Computed values

Formula	Space group	Case	Functional	Result
MoW5N6	P3m1, no. 156	-1% biaxial strain in the (0001) plane	MACE-MPA-0 (machine-learned potential)	energy difference ΔE with respect to the unstrained lattice 2.887 meV/atom; mean in-plane normal stress in the tension-positive convention -4.088 GPa
HgSnSe2	I-42d, no. 122	-	PET-MAD-S 1.6 (machine-learned potential)	softest optical mode frequency at q = 0 (negative if unstable) -37.33 1/cm
chalcopyrite magnesium silicon diphosphide	-	+1% uniaxial strain along [100]	rSCAN	threshold energy for strong absorption (10 per micrometer) 3.074 eV; optical reflectivity at a wavelength of 589 nm 27.40 %; index of refraction n for 589 nm light 3.197; 589 nm extinction coefficient 0.002; index of refraction n for 193 nm light 1.814; 193 nm extinction coefficient 2.512
BiZnCs	P4/nmm, no. 129	-	PBEsol	ΔE_f -0.26 eV/atom
ZnPt3Sc4	P4/mmm, no. 123	-	r2SCAN	average volume per atom 17.9 Å3/atom
TiRuAs	P-62m	on the lattice of TiFeAs	PBEsol+SOC	N(E) within ~0.2 eV of E_F 0.687 states/eV per atom
LaSe5	Cmcm	-	HSE06+D3(BJ)	calculated band gap 0.00 eV
Pt6ZnMg	Fm-3m, no. 225	-1.6% biaxial strain in the (111) plane	BEEF-vdW	calculated band gap 0.00 eV